First-principles data

formula & symmetry & case & functional & result \\
\hline
NaTlCuBr3 & P21/m & - & r2SCAN+rVV10 & b-axis hole effective mass 2.2 m_e \\
Pb5I2F8 & R3m & - & r2SCAN+rVV10 shifted to the HSE06 gap & long-wavelength limit of the optical refractive index n_∞ 2.12; high-frequency dielectric constant 4.51; index of refraction n for 589 nm light 2.20; long-wavelength refractive-index anisotropy 0.093; 589 nm birefringence 0.107; Abbe coefficient 20 \\
K3LuIr2O9 & P63/mmc & - & DFT-r2SCAN & binding energy per atom relative to free atoms (SOC included) 4.72 eV/atom \\
tetragonal Pt2NiFe & P4/mmm, No. 123 & - & DFT-r2SCAN & formation energy per atom -0.2 eV/atom \\
tetragonal Ir5MnTi4 & P4/mmm, No. 123 & 193Ir Mössbauer spectrum & DFT-r2SCAN & mean isomer shift δ with respect to metallic iridium 1.14 mm/s \\
monoclinic BiSr2SbO6 & C2/m, No. 12 & - & DFT-r2SCAN & elastic tensor component C44 62.3 GPa; elastic tensor component C55 67.2 GPa; elastic tensor component C66 22.6 GPa; elastic tensor component C15 9.1 GPa; elastic tensor component C25 -13.8 GPa; elastic tensor component C35 -22.4 GPa \\
cubic PuRb2Br6 & Fm-3m, No. 225 & - & r2SCAN+U & net spin moment 0.0 μ_B/atom \\
millerite (NiS) & - & - & DFT-r2SCAN & R(450 nm) 52 %; R(550 nm) 54 %; R(633 nm) 58 %; R(650 nm) 59 % \\